{"formula": "rhombohedral V2CS", "sg": "R-3m, rhombohedral", "xc": "SevenNet-l3i5 (machine-learned potential)", "Voigt–Reuss–Hill shear modulus [GPa]": 75.96, "E_Hill [GPa]": 203.1, "elastic modulus C11 [GPa]": 254.1, "elastic modulus C12 [GPa]": 120.9, "elastic modulus C13 [GPa]": 205.1, "elastic modulus C33 [GPa]": 479.7}
{"formula": "monoclinic Co3TlInO8", "sg": "Cm, monoclinic", "xc": "PET-OMat-S (machine-learned potential)", "Voigt–Reuss–Hill shear modulus [GPa]": 57.44, "E_Hill [GPa]": 152.8, "Γ-point frequency of the computational cell's topmost phonon branch [cm-1]": 618.2, "energy relative to the composition-weighted average of Co3In2O8 and Co3Tl2O8 in their C2/m forms [meV/atom]": 4.649, "Poisson's ratio (Hill)": 0.330, "aggregate compressional wave velocity VP [km s⁻¹]": 5.601}
{"formula": "tetragonal Li2TlI3", "sg": "P-4m2, tetragonal", "xc": "r²SCAN", "Voigt–Reuss–Hill shear modulus [GPa]": 6.00, "E_Hill [GPa]": 16.12, "elastic modulus C11 [GPa]": 30.65, "elastic modulus C12 [GPa]": 7.89, "elastic modulus C13 [GPa]": 12.49, "elastic modulus C33 [GPa]": 28.11}
{"formula": "rhombohedral Zn3Al", "sg": "R-3m, rhombohedral", "xc": "SevenNet-0 (machine-learned potential)", "Voigt–Reuss–Hill shear modulus [GPa]": 9.39, "E_Hill [GPa]": 27.01, "elastic modulus C11 [GPa]": 79.48, "elastic modulus C12 [GPa]": 64.46, "elastic modulus C13 [GPa]": 69.42, "elastic modulus C33 [GPa]": 103.2}